DFT results

compound; space group; theory; result
GeS; Pmma; r2SCAN+rVV10; "dip position in the reflection spectrum 560 nm; dip reflectance 20 %"
KTcCl3; C2/c; hybrid DFT (HSE06); theoretical band gap 3.3 eV
Ba2Pd5B4; C2/m; DFT (r2SCAN); formation energy per atom -0.4 eV per atom
C9H18ClNO2; P21; r2SCAN with spin–orbit coupling; r2SCAN band gap with spin-orbit coupling 5.53 eV